Computed values

With DFT-PBEsol, we obtain for layered hexagonal (held flat) Al0.75Sc0.25N with Ga on 16.7% of the cation sites (stress-free, one quasi-random Al28Sc12Ga8N48 cell) a unit-cell parameter a of 3.406 angstrom and a lattice parameter c of 4.309 angstrom.
With rev-vdW-DF2, we obtain for the reaction Ti(CH3)* + H* → Ti* + CH4* on Si-terminated TiSi(210) (axes b < c < a) (remark: the saddle is only one stage's, and another may be higher; DFT didn't follow the whole path) a r(Ti···C) of the scissile bond in the transition structure of 2.10 angstrom, a TS C···H distance (bond formation) of 1.46 angstrom, an imaginary frequency of the transition state (magnitude, rigid slab) of 862 1/cm, a net Bader charge of the adsorbate at the transition state of 0.61 e and a zero-point energy contribution to the forward activation barrier of -0.01 eV.
Calculations on the *SiH2N(C(CH3)(NCH(CH3)2))(CH(CH3)2) → *iPr-amd + *SiH2 step on cobalt (0001) (iPr-amd: N,N'-diisopropylacetamidinate) with rev-vdW-DF2 (remark: this method missed its lab check; the barrier may be far too high, as the path may not begin at the reactant's lowest pose; further bonds break past the saddle) yield an activation energy from the adsorbed reactant of 1.09 eV.
Calculations on an O atom (bonded to 1 In, 1 Ga and 1 Zn; 2.84 Å from the defect) at an O vacancy holding one H (charge +1; as H on metal; the missing O was bonded to 3 In and 1 Ga; nearest metals Ga at 1.9 Å, In at 2.5 Å, In at 2.5 Å, In at 2.6 Å and Ga at 3.3 Å) in low-density amorphous InGaZnO4 (5.53 g/cm³) with LAK on r2SCAN geometries (remark: such values missed their lab check; a learned potential made the glass) yield a C_Q(¹⁷O) of 4.61 MHz.
With ωB97M-V//ωB97X-D3(BJ), we obtain for the Si(NH2)2 + Cl⁺ + 2e⁻ channel in the electron ionization of gas-phase SiCl(NH2)2 (remark: not checked against measurements) a minimum energy thermochemically required for the reaction at 0 K of 15.62 eV.
With r2SCAN+rVV10//rev-vdW-DF2, we obtain for the surface reaction CH2CH* → C2H2* + H* on the Ni-terminated δ-Ni2Si(100) surface (axes b < a < c) (remark: not checked against measurements) a surface reaction energy ΔE, each adsorbate in its own cell of 0.32 eV.
Calculations on a cluster of 5 Ru atoms on the bare GaN(10-10) surface (unreacted adsorbed state) with rev-vdW-DF2 (remark: the same calculation in r2SCAN+rVV10 missed its lab check; a larger cell may hold a lower, longer shape) yield an energy of the heaped or upright form less the flat-lying form of 0.89 eV.
Calculations on P-site F in indium phosphide (InP) (neutral, F relaxed off-center, resembling a vacancy-interstitial pair) with r2SCAN + T-matrix (remark: not checked against measurements; rough, as an atom is too loosely held to be harmonic) yield a frequency of resonant phonon scattering of 3.1 THz.
Calculations on NH2 adspecies on the Al termination of Al3Ti(110) with optB88-vdW//rev-vdW-DF2 (remark: the same calculation in rev-vdW-DF2 missed its lab check) yield a formation energy w.r.t. NH3(g) + H2(g) of -1.12 eV.
With transition-state theory with Eckart tunneling on r2SCAN-D4//ωB97X-D3(BJ), we obtain for the gas-phase abstraction TiF4 + SiCl3 → TiF3 + SiCl3F (remark: not checked against measurements) a log10 rate constant (cm3 molecule-1 s-1, 100 °C, high-P limit) of -18.1, a log10 rate constant (cm3 molecule-1 s-1, 200 °C, high-P limit) of -17.3, a log10 rate constant (cm3 molecule-1 s-1, 300 °C, high-P limit) of -16.7 and a log10 rate constant (cm3 molecule-1 s-1, 400 °C, high-P limit) of -16.3.
With scalar-relativistic r2SCAN, we obtain for the copper–zirconium neutral-atom pair in isolation (lab energies for Zr on stationary Cu, classical scattering off the repulsive wall of the lowest electronic state found) (remark: not checked against measurements) a nuclear stopping cross section at 244 eV of 451 eV Å², a nuclear stopping cross section at 731 eV of 856 eV Å², a nuclear stopping cross section at 2436 eV of 1620 eV Å² and a nuclear stopping cross section at 7307 eV of 2600 eV Å².
Calculations on the complexation equilibrium [VOF3(H2O)]⁻(aq) + F⁻(aq) ⇌ [VOF4]²⁻(aq) + H2O with LC-ωPBE-D3(BJ)/SMD//B3LYP-D4 with no outer waters (remark: the same calculation in ωB97M-V/SMD missed its lab check; the method's mean absolute error on like measurements is 8.8 log units) yield a log K for binding at 25 °C of 10.8.
With PBEsol + Boltzmann transport with a constant mean free path, we obtain for Rh3ScSi7 (R-3c, No. 167) (crystal structure from r2SCAN) (remark: the same calculation in r2SCAN missed its lab check; the mean Hall coefficient's sign depends on the scattering that is assumed; so anisotropic that a polycrystal's value can lie far from the mean) an ordinary low-field Hall coefficient RH for B ∥ a at 295 K (negative for electrons) of -15.5 ×10⁻¹⁰ m³/C, an initial slope dρ_H/dB of the ordinary Hall resistivity at 295 K for B ∥ c (negative if electron-like) of -16.6 ×10⁻¹⁰ m³/C and a direction-averaged initial slope dρ_H/dB of the ordinary Hall resistivity at 295 K (negative if electron-like) of -15.9 ×10⁻¹⁰ m³/C.
Calculations on initially bare diamond(100), with symmetric dimers (2×1), after adsorbing 11.9 H per nm² (1.01 nm² cell) with r2SCAN+rVV10 (remark: r2SCAN+rVV10's magnetism here may be an artefact) yield a mean QTAIM (Bader) atomic charge of added H bonded to 1 C of -0.01 e and a ⟨d(H–C)⟩ for added H bonded to 1 C of 1.093 angstrom.
With rev-vdW-DF2, we obtain for SiBrCl2 adsorbed on Si-terminated tetragonal MoSi2(112) (remark: this method missed its lab check) a formation energy referenced to gas-phase HCl, SiH4, HBr and H2 of -3.54 eV.
With HSE06 on r2SCAN geometries, we obtain for a Ga atom (bonded to 4 O; 3.60 Å from the defect) at interstitial H (charge -1; as H on metal; nearest metals In at 1.7 Å, In at 2.0 Å, Ga at 3.2 Å, Ga at 3.5 Å and In at 3.5 Å) in non-crystalline In-Ga oxide of metal composition In:Ga = 1:1 (remark: such values missed their lab check; a learned potential made the glass; usually not the lowest form at this charge; includes a lasting rearrangement of the glass) a C_Q(⁷¹Ga) of 21.3 MHz.
Calculations on indium-doped wurtzite Ga0.75Sc0.25N (12.5% of cation sites) (stress-free, Ga30Sc12In6N48 SQS supercell, one configuration, monodomain) with DFT-PBEsol (remark: not checked against measurements) yield a 33 component of the piezoelectric stress tensor e of 1.47 C/m², a 31 component of the piezoelectric stress tensor e of -0.52 C/m², a 15 component of the piezoelectric stress tensor e of -0.28 C/m² and an e31,eff of a substrate-clamped thin film of -1.21 C/m².
Calculations on gaseous AsCl2(NHMe) (name: dichloro(methylamino)arsine) with binary-encounter-Bethe (BEB) theory on Hartree-Fock orbitals with an ωB97M-V threshold (remark: not checked against measurements) yield a total ionisation cross section σ_ion for 10 eV electrons of 0.0336 Å², a total ionisation cross section σ_ion for 12 eV electrons of 0.445 Å², a total ionisation cross section σ_ion for 15 eV electrons of 2.01 Å², a total ionisation cross section σ_ion for 20 eV electrons of 5.37 Å², a total ionisation cross section σ_ion for 30 eV electrons of 10.1 Å² and a total ionisation cross section σ_ion for 50 eV electrons of 13.9 Å².
Calculations on hydrogen-assisted abstraction Rh(CH2CHCH2)3* + H* → Rh(CH2CHCH2)2* + CH3CHCH2* on Rh(111) precovered with 5.1 H per nm² (supercell area of 1.57 nm²) with r2SCAN+rVV10//rev-vdW-DF2 (remark: the same calculation in rev-vdW-DF2 missed its lab check on clean surfaces' barriers; a lower path, on which other bonds change too, may exist; only an estimate, as no saddle converged; the slab's lower magnetic state isn't used) yield an activation energy relative to the separately adsorbed reactants of 0.57 eV.
Calculations on baddeleyite-type TiO2 with 5 Hf for Ti in 8 formula units (single SQS, relaxed to zero stress) with HSE06 on r2SCAN+rVV10 geometries (remark: not checked against measurements; these methods wrongly put other TiO2 phases below rutile; the baddeleyite-type cell's phonons weren't tested) yield an energy with the rutile phase taken as zero of 8.8 meV per formula unit.
With ωB97M-V with measured sublimation enthalpies and rev-vdW-DF2's formation energy of the solid, we obtain for the reaction Ni(iPr-amd)2(g) + 3/2 SiH3Cl(g) → NiSi(s) + 2 CH3CH(CH3)NC(CH3)NC(CH3)CH3(g) + 1/2 SiHCl3(g) + 3 H2(g) (iPr-amd: N,N'-diisopropylacetamidinate) (remark: this method missed its lab check) a ΔHr at 298 K of -0.66 eV.
With ωB97M(2)//PBE0-D3(BJ), we obtain for the gas-phase reaction CdMe → Cd + Me a bond-breaking enthalpy at 298 K of 47.7 kJ mol⁻¹.
With harmonic transition-state theory on r2SCAN+rVV10//rev-vdW-DF2, we obtain for the surface reaction MoOBr4_ads → MoBr4_ads + O_ads on single-crystal Mo(321) (remark: the same calculation in rev-vdW-DF2 missed its lab check on barriers; only an estimate, as no saddle converged; further bonds break past the saddle) a log10 of the rate constant of the forward reaction in s⁻¹ at 200 °C of 9.1, a log10 of the rate constant of the forward reaction in s⁻¹ at 300 °C of 9.7, a log10 of the rate constant of the forward reaction in s⁻¹ at 400 °C of 10.1, a 300 °C reverse rate constant per site at unit coverages, log10(k/s⁻¹) of -6.0 and a log10 of the reaction probability per incident gas molecule at 300 °C of 0.0.
Calculations on HNMe2 adsorbed on bare Pd(111) (coverage 0.95 per nm², intact) with vdW-DF2 yield a shortest N-Pd bond length between adsorbate and surface of 2.28 angstrom.